First-principles data

compound & symmetry & case & method & remark & result \\
\hline
HfSn4S9Se & Cm & - & HSE06+D3(BJ) & doubtful & electron effective mass 0.78 electron masses \\
Cd2HgO3 & Cm & V(Cd)^0, 30-atom host supercell & r2SCAN & - & computed widest gap near the Fermi level 0.540 eV; computed gap between filled and empty levels 0.018 eV \\
SrPdIn4 & Cmcm & - & r2SCAN & - & volume 24.7 Å³ per atom \\
LiTiAlGa & Pmm2 & - & r2SCAN+SOC & - & density of states within about 0.4 eV of the Fermi level 0.360 states/eV per atom \\
V5S4 (101) surface & I4/m & t_film = 5.9 Å & PBEsol & - & surface energy 1.81 J/m² \\
LaYS2 & R-3m & (11-20) surface, 7.9 Å film & PET-MAD-S 1.6 (machine-learned potential) & - & surface energy 1.19 J/m² \\
R-phase BFO & - & Cr(Bi), 1/8 substitution & optB88-vdW & - & net spin moment of the cell 3 μB; largest spin moment on one atom 3.624 μB \\
La3Sb & Pm-3m & N(i)^0, 32-atom host supercell & r2SCAN & - & largest shift of a host atom 0.024 Å \\
MgZnGa2Al2O8 & Imm2 & H(i)^0, 28-atom host supercell & HSE06 & - & largest shift of a host atom 0.049 Å \\
Co3Al4 & R-3m & - & r2SCAN & - & volume 12.7 Å³ per atom \\
Ta2MoN3 & P-6m2 & C substituting for N (next to 6 Ta), 1 in 12 & r2SCAN & - & substitution energy 0.83 eV \\
ScRu3Sn2 & P-3m1 & V(Ru)^0 (next to 6 Ru, 1 Sc and 7 Sn), 36-atom host supercell & HSEsol & doubtful & density of states within about 0.4 eV of the Fermi level 0.227 states/eV per atom \\
Mg4SnSe2STe2 & Pm & - & PBEsol & - & formation energy -0.93 eV per atom \\
AgZn2GaO4 & I-42m & Co(Ag), 1/4 substitution & PBEsol & doubtful: the moment doesn't fit the electron count, so bands are partly filled on this k-mesh & density of states within about 0.4 eV of the Fermi level 0.113 states/eV per atom; spin polarisation near the Fermi level -64.02 %; net spin moment of the cell 2.761 μB; largest spin moment on one atom 2.334 μB \\
AgAuS2 (010) surface & C2/m & t_film = 3.6 Å & r2SCAN & - & surface energy 0.58 J/m² \\
SrHfP2 (11-20) surface & R3m & t_film = 11.5 Å & HISS & - & electron affinity 3.15 eV \\
CaCu8Zn4 & C2/m & Hg(Zn), 1/8 substitution & PBEsol & - & density of states within about 0.4 eV of the Fermi level 0.352 states/eV per atom \\
Mg2VIn3S8 & R-3m & Mg(i)^0, 28-atom host supercell & r2SCAN & - & largest shift of a host atom 1.821 Å \\
ZrNi4In & F-43m & Cd(In), 1/4 substitution & LDA & doubtful: it includes the strain energy of another functional's geometry & substitution energy 0.16 eV \\
Li3AlGa2O6 & Cm & - & HSE06 & - & computed smallest direct gap 2.844 eV \\
YSc2Te4 & - & (001)-oriented slab, thickness: approx. 13 Å, indexing: ordered cell, substitution: S for outermost Te & v2-sregTM & - & work function 4.55 eV \\
Cd2Zn4S3Se3 & Pm & Sb(Se) (site 2 of 3), 1/6 substitution & HSE06 & - & computed gap between filled and empty levels 0.000 eV \\
Ti3CAsN & P-3m1 & O substituting for N, 1 in 8 & r2SCAN & - & lattice constant a 3.150 Å; lattice constant c 16.67 Å; mean distance from the doped site to its 6 nearest neighbours 2.207 Å; change in volume per atom 0.096 % \\
CuPbF6 & R-3 & - & PBEsol & - & magnetic moment 0.12 μB per atom \\
Hf3TiS4Se4 & - & Y(Hf) (site 2 of 3) in a sheet, 1/9 substitution & N12 & doubtful & work function 5.90 eV \\
V2OH4 & C2/m & - & vdW-DF2 & doubtful: it includes the strain energy of another functional's geometry & formation energy -0.49 eV per atom \\
Cs3KAg2Sb2 & Pm & Pb(Ag), 1/8 substitution & SOGGA & doubtful & computed widest gap near the Fermi level 0.417 eV \\
ZrTiFe2H2 & C2/m & - & PET-OMat-S (machine-learned potential) & - & volume 10.4 Å³ per atom \\
CaZrP & P4/nmm & - & LDA & doubtful: it includes the strain energy of another functional's geometry & formation energy -1.02 eV per atom \\
HfTiS2Se2 & C2/m & sheet, 1 layer & rVV10 & - & electron affinity 5.57 eV \\
LaCuO3 & R-3c & - & HSE06 & - & density of states within about 0.4 eV of the Fermi level 0.184 states/eV per atom \\
Ti2Ni2Ga (100) surface & P4/mbm & t_film = 10.0 Å & r2SCAN+rVV10 & - & density of states within about 0.2 eV of the Fermi level 0.955 states/eV per atom \\